Calculated properties

| formula | space group | case | theory | remark | result |
|---|---|---|---|---|---|
| WSb2 | Pnnm | - | DFT-PBE | - | electronic density of states near the Fermi level (within about 0.2 eV) 0.781 states/eV per atom |
| TiZrGe2 | Amm2 | - | RPBE | - | calculated VBM–CBM gap 0.00 eV |
| PbSiC2 | P-4m2 | - | PET-OMAD-S (machine-learned potential) | - | atomic volume 13.8 A^3/atom |
| Sr2HgB2O6 | R-3m | - | HSE06@PBE | - | calculated Eg (direct) 3.179 eV |
| SnInNiMn | F-43m | - | PW91 | - | magnetic moment 1.00 μB/atom |
| Fe4CrCsO7 | Cmc2_1 | - | DFT (r2SCAN) | - | largest on-site spin moment 3.750 Bohr magnetons |
| Ti | P6/mmm | -0.5% uniaxial strain along [11-20] | GFN1-xTB (tight binding) | without LO-TO splitting | highest optical phonon frequency at Γ 283 cm⁻¹ |
| Al2PAs | R3m | uniaxial strain ∥ [11-20]: +1.5%, transverse dimensions constant | DFT-PBE | without LO-TO splitting | highest optical phonon frequency at Γ 403 cm⁻¹ |
| TaNbC2 | P-6m2 | +0.8% biaxial strain in the (0001) plane | DFT (LDA) | - | min. optical phonon freq. at Γ (imag. as negative) 208.2 cm⁻¹ |
| Ge2SiC | P-4m2 | +2% equibiaxial strain in (001) | PET-MAD-S 1.6 (machine-learned potential) | - | atomic volume 16.8 A^3/atom |
| ZnNiMn2 | P4/mmm | +2% uniaxial deformation along [100] | DFT-PBE | - | c 6.094 Å; volumetric mass density 7.365 g/cm^3; mean nearest-neighbour distance 2.555 Å; shortest center-to-vertex distance in the Zn coordination polyhedron 2.629 Å; maximum distance from Zn to its first-shell neighbors 3.047 Å; ⟨ε⊥⟩ -0.878 % |
| SnMg2Se3 | Immm | - | DFT (r2SCAN) | - | atomic volume 23.1 A^3/atom |
| Al2PtTi | Fm-3m | - | DFT-PBE | - | Debye temperature ΘD from the average sound velocity 346.7 K |
| TiSnBa2O6 | P4/mmm | - | GLLB-SC | - | calculated Eg (direct) 4.531 eV |
| Al2Sc5Sb7 | C2/m | - | SevenNet-l3i5 (machine-learned potential) | without LO-TO splitting | highest optical phonon frequency at Γ 194 cm⁻¹ |
| Ti2ZrHf3N6 | Pm | - | LAK | - | electronic density of states near the Fermi level (within about 0.4 eV) 0.359 states/eV per atom |